Computed values

[PBEsol] MnCo7 (space group Fm-3m), neutral C interstitial, 32-atom cell: DOS near E_F (about ±0.4 eV) = 1.391 states/eV per atom, degree of spin polarisation around E_F = -11.62 %, maximum site-projected spin moment = 1.832 μB